First-principles data

r²SCAN predicts that monoclinic Mg3 N4 Np1 (P2/c) has a G of 82 GPa and an E-modulus of 208 GPa.